Simulation summary

We ran r2SCAN+rVV10 on rescaled r2SCAN geometries on interstitial C in Ru2Al3 (I4/mmm) (under 1 bar each of CH4 and H2, if no compound forms) (remark: not checked against measurements) and found that its base-10 logarithm of the solid solubility of carbon at 100 °C in atoms per matrix atom is -30.1, its base-10 logarithm of the solid solubility of carbon at 400 °C in atoms per matrix atom is -14.6 and its base-10 logarithm of the solid solubility of carbon at 800 °C in atoms per matrix atom is -7.1.